Computed values

When AgRbTeCl6 in P312, No. 149 is calculated with r2SCAN+rVV10, the electron mass (in the ab plane) is 2.6 m_e and the electron mass (along c) is 1.4 m_e.